Computed values

When Hf2TaSi9C12 (P31m) is calculated with DFT (PBE), the energy relative to the composition-weighted average of TaSi3C4 and HfSi3C4 in their P3m1 forms is 0.944 meV atom⁻¹.